Within RPBE, an individual Si adatom on a bare (100)-oriented cubic TaN substrate with structural distortion (remark: not checked against measurements; the adatom is metastable, as it's lower once it enters or rearranges the surface; a soft, vacancy-free slab, unlike the real crystal) is found to have an adsorption energy from the free atom (negative if bound) of -3.867 eV. a two-atom system of uncharged Cl and Fe in free space (lowest state found, referenced to the free atoms) was studied in scalar-relativistic CCSD(T) (remark: not checked against measurements), where its interaction energy (1.1 Å apart) equals 39.25 eV, its interaction energy (1.2 Å apart) equals 24.47 eV, its interaction energy (1.3 Å apart) equals 14.70 eV, its interaction energy (1.4 Å apart) equals 8.118 eV and its interaction energy (1.5 Å apart) equals 3.679 eV.